{"formula": "(2×1)-reconstructed Si(100) surface with each dimer atom capped by a single I", "case": "etch step (*Si)2(*SiI)SiI + F2(g) → (*Si)2SiIF + *SiIF (F2 breaking the Si-Si dimer bond), A_cell = 1.18 nm²", "xc": "rev-vdW-DF2//r2SCAN+rVV10", "remark": "not checked against measurements; a ligand bridges two atoms, which the equation doesn't show; includes the strain of a crowded layer", "reaction energy from separated reactants to product [eV]": -5.79}
{"formula": "SiH2I2* → SiH2I* + I* step on NiSi2(111) with Si termination and 6.1 I per nm² preadsorbed", "case": "slab cell with a surface area of 1.15 nm²", "xc": "RPBE//rev-vdW-DF2", "remark": "not checked against measurements", "ΔrE for separately adsorbed species [eV]": 1.05}
{"formula": "CH3OH* dissociation into CH3O* + H* on ScSi(010) (Sc/Si termination, c < a < b setting)", "xc": "RPBE//rev-vdW-DF2", "remark": "not checked against measurements", "ΔrE for separately adsorbed species [eV]": -1.20}
{"formula": "otherwise adsorbate-free Si(001)(2×1) whose topmost atomic layer is Ge", "case": "reaction AsH* → As* + H* (decomposition of an adsorbed fragment; the group's H moves to a surface Ge atom that is two bonds from its site) bridging the two atoms of one dimer (Ge and Ge), A_cell = 2.36 nm²", "xc": "RPBE//r2SCAN+rVV10", "remark": "not checked against measurements; the path was followed in a higher electronic state", "ΔE_rxn [eV]": 0.47}
{"formula": "the reaction CHCHCC(O)CH2CH2CC* → CCHCC(O)CH2CH2CC* + H* on Ir(100)", "xc": "RPBE//rev-vdW-DF2", "remark": "not checked against measurements", "ΔrE for separately adsorbed species [eV]": 0.27}
{"formula": "CO(ads) → C(ads) + O(ads) on Ru(0001) covered with 11.8 F atoms nm⁻²", "case": "slab cell with a surface area of 1.02 nm²", "xc": "optB88-vdW//rev-vdW-DF2", "remark": "not checked against measurements", "ΔrE for separately adsorbed species [eV]": 1.89}
{"formula": "the reaction CH3Cl* → CH3* + Cl* on Rh(100)", "xc": "RPBE//rev-vdW-DF2", "remark": "not checked against measurements", "ΔrE for separately adsorbed species [eV]": -1.10}
{"formula": "a-WO3", "case": "reaction W-O + HCl → W-Cl + H-O of one molecule with one W-O bond, at a representative 1.69 Å bond between W and O, attacked W bonded to 5 O, the O that leaves bonded to 1 W", "xc": "rev-vdW-DF2 on r2SCAN+rVV10 geometries", "remark": "the same calculation in r2SCAN+rVV10 missed its lab check on reaction energies; a learned potential made the glass; its cells are open ones, with large voids; the search is unsure in glasses with a metal; the attacked bond doesn't fully break", "ΔrE relative to the infinitely separated molecule and glass, negative if exoergic [eV]": -0.12}
{"formula": "a-MgSiO3", "case": "reaction Mg-O + HCl → Mg-Cl + H-O of one molecule with one Mg-O bond, typical-bond average, N = 3", "xc": "PBE0-D3(BJ) on r2SCAN+rVV10 geometries", "remark": "the same calculation in r2SCAN+rVV10 missed its lab check on reaction energies; a learned potential made the glass; the search is unsure in glasses with a metal; many such bonds gave no path; includes a settling of the glass itself; at some sites it includes a lasting rearrangement of the glass; at some sites it includes a settling of the glass itself", "ΔrE relative to the infinitely separated molecule and glass, negative if exoergic [eV]": 0.09}
{"formula": "the reaction CH3O* → CH3* + O* on Hf/N-terminated HfN(100)", "xc": "r2SCAN+rVV10//rev-vdW-DF2", "remark": "not checked against measurements", "ΔrE for separately adsorbed species [eV]": -0.76}
{"formula": "step CH2CCHNCH* → CH2CCHN* + CH* on the θ phase of CuAl2, (101) facet, Al/Cu-terminated", "xc": "r2SCAN+rVV10//rev-vdW-DF2", "remark": "not checked against measurements; the surface itself rearranges", "ΔrE for separately adsorbed species [eV]": -0.26}
{"formula": "the reaction Ni(CO)3* → Ni(CO)2* + CO* on Al-terminated Ni2Al3(10-11)", "xc": "rev-vdW-DF2", "remark": "this method puts whole depositions too far uphill; a bond is so stretched that an adsorbate may be little more than its pieces", "ΔrE for separately adsorbed species [eV]": -0.75}